| crystal | symmetry | system | functional | remark | result | experiment |
|---|---|---|---|---|---|---|
| As<sub>3</sub>B<sub>2</sub>In<sub>2</sub>N | Amm2 | - | r2SCAN meta-GGA | - | lattice parameter along the a axis 2.740 Å; b-axis length 7.386 Å; c-axis length 14.31 Å; crystallographic density D<sub>x</sub> 5.619 g/cm^3; nearest-neighbor distance averaged over all atoms 2.029 Å; shortest N–neighbor distance in the first coordination shell 1.493 Å | - |
| Au<sub>6</sub>Ba<sub>2</sub>GeSi | P4mm | under an applied pressure of 6 GPa | r2SCAN meta-GGA | - | volume per atom 21.6 A^3/atom | - |
| Nb<sub>2</sub>S<sub>9</sub> | C2/c | - | HSE06+D3 | - | calculated direct band gap 2.193 eV | - |
| CdLi<sub>2</sub>MgSb<sub>2</sub> | P-4m2 | cell parameters taken from Li<sub>2</sub>MgCdBi<sub>2</sub> | HSE06 hybrid DFT | - | calculated E<sub>g</sub> 1.30 eV | - |
| BaCu<sub>4</sub>Sb<sub>2</sub> | R-3m | - | r2SCAN meta-GGA | - | formation energy -0.31 eV per atom | - |
| ZrVS3Se | Pm | +1.5% uniaxial strain along [010], other dimensions held | r2SCAN+rVV10 | - | mean density of states in a window of roughly ±0.2 eV centred on E<sub>F</sub> 0.314 states/eV per atom; spin polarization around the Fermi energy 81.72 %; maximum local spin moment 1.315 μB | - |
| BaNi<sub>3</sub> | R-3m | ε<sub>biax</sub> = +1.5% in the (0001) plane | r2SCAN meta-GGA | - | lattice strain Δd/d<sub>0</sub> of the (0001) planes -0.514 % | - |
| CuO<sub>6</sub>V<sub>2</sub> | P-1 | ε<sub>biax</sub> = -1.6% in the (001) plane | HSE06 hybrid DFT | - | longest V–X distance (X = first-shell neighbor) 1.999 Å; lattice strain Δd/d<sub>0</sub> of the (001) planes 0.956 % | - |
| VMoSiC3 | P3m1 | - | PBEsol+SOC | - | mean density of states in a window of roughly ±0.4 eV centred on E<sub>F</sub> 0.610 states/eV per atom; maximum local spin moment 0.391 μB; maximum absolute m<sub>orb</sub> over all atomic sites 0.012 μB | - |
| ZrSi2-type Ge<sub>2</sub>Hf | - | +1.5% axial strain in the [100] direction | PET-OMAD-S (machine-learned potential) | - | E<sub>strain</sub> 1.588 meV atom⁻¹; σ<sub>uniaxial</sub> (tensile > 0) 1.940 GPa | - |
| CoCu | Pm-3m | - | PET-OMat-S (machine-learned potential) | - | C<sub>11</sub> 148.0 GPa; C<sub>12</sub> 173.9 GPa; C<sub>44</sub> 138.0 GPa | - |
| Mg2HgCdTe4 | P3m1 | on the lattice of Mg2HgZnTe4 | HSE06+BSE | - | median energy of optical transitions 4.183 eV | - |
| Cs<sub>2</sub>MgSnTe<sub>4</sub> | I-42m | - | B1WC | - | calculated direct band gap 2.340 eV | - |
| Co<sub>2</sub>Si<sub>3</sub>V | R3m | +1.5% axial strain in the [0001] direction | DFT (PBEsol) | - | volume per atom 12.9 A^3/atom | - |
| B<sub>3</sub>InN<sub>2</sub>Sb<sub>2</sub> | Pmm2 | - | r2SCAN+rVV10 | - | mean density of states in a window of roughly ±0.2 eV centred on E<sub>F</sub> 0.085 states/eV per atom | - |
| PbSe<sub>3</sub>Sn<sub>2</sub> | Immm | ε<sub>biax</sub> = +2.25% in the (001) plane | optPBE-vdW | - | volume per atom 29.9 A^3/atom | - |
| AuCu3-type Pd<sub>3</sub>Y | - | cell parameters taken from NpPd<sub>3</sub> | HSE06 hybrid DFT | - | calculated E<sub>g</sub> 0.00 eV | unstrained Pd3Y (Pm-3m): band gap = 0 eV (a metal, no gap) |
| C<sub>2</sub>H<sub>6</sub>Br<sub>2</sub>SSe | P2<sub>1</sub>/c | under an applied pressure of 1.5 GPa | HSE06+D3(BJ) | - | calculated direct band gap 3.400 eV | - |
| Al<sub>4</sub>Co<sub>2</sub>NiRu | Pmm2 | - | DFT (PBEsol) | - | bulk modulus 194 GPa | - |
| AlRuTa | Pmma | - | SCAN+rVV10 | - | volume per atom 15.2 A^3/atom | - |
| Cl<sub>3</sub>CsLi<sub>2</sub> | P-4m2 | - | AM05 | without LO-TO splitting | top zone-centre optical mode 390 cm-1 | - |
| Cl<sub>5</sub>K<sub>2</sub>Ni | I4mm | cell parameters taken from Rb<sub>2</sub>NiCl<sub>5</sub> | mBJ | - | magnetic moment per atom 0.12 μ_B/atom | - |
| Ba3GeS4 | P4/mmm | - | DFT (PBEsol) | - | orientationally averaged effective hole mass (harmonic average) 0.360 mₑ; median energy of optical transitions 3.835 eV | - |
| Pt2NiCo3 | C2/m | - | EAM (force field) | - | frequency of the lowest Γ-point optical mode (negative values denote imaginary frequencies) 83.98 cm-1 | - |